1. PtAl₂ (Fm3̄m), Bᵢ diffusion, kick-out configuration with B in place of Pt at the energy minimum, taken at the highest saddle for 3D migration, with 2 Al and 2 Pt around B: r²SCAN vibrational energy ħω of B in the fixed host (lower of two modes across the path) 96 meV, vibrational energy ħω of B in the fixed host (higher of two modes across the path) 99 meV